Simulation summary

| formula | system | method | remark | base-10 logarithm of the reaction probability per incident gas molecule at 300 °C, if not blocked by the layer |
|---|---|---|---|---|
| elementary step CO2* → CO* + O* on O-covered Mo(110) with 6.2 preadsorbed O atoms per nm² | simulation cell of 1.12 nm² in the surface plane | harmonic transition-state theory on optB88-vdW//rev-vdW-DF2 | the same calculation in rev-vdW-DF2 missed its lab check on clean surfaces' barriers; the layer rearranges into a higher form than its reference, and a lower one may exist; any barrier to entering the layer is left out | 0.0 |
| the reaction Rh(acac)(cod)* → Rh(cyclo[CH2CH2CHCHCH2CHCHCH])(acac)* + H* on Rh(111) precovered with 3.8 NH per nm² | 1.57 nm² cell, acac: acetylacetonate, cod: 1,5-cyclooctadiene | harmonic transition-state theory on optB88-vdW//rev-vdW-DF2 | the same calculation in rev-vdW-DF2 missed its lab check on clean surfaces' barriers; any barrier to entering the layer is left out; may be too fast, as any rise to the separated fragments isn't counted | 0.0 |